First-principles data

At the HISS level, an Al vacancy near the interface of SiO$_2$ on the polar faces of Al$_{0.25}$Ga$_{0.75}$N (3.9 Å into the Al0.25Ga0.75N from interface 2, the N face, (000-1), of Al0.25Ga0.75N against SiO2, at a site bonded to 4 N, Fermi level at the VBM of Al0.25Ga0.75N, against fcc Al) (remark: one site in one model; the defect moves or rebonds away from this site; not converged with the cell's size; a hybrid's energy for a metal is a doubtful reference; not checked against measurements) shows a defect formation energy E$_f$ for q = +4 of 5.60 eV, a defect formation energy E$_f$ for q = +3 of 6.02 eV and a defect formation energy E$_f$ for q = +2 of 7.54 eV.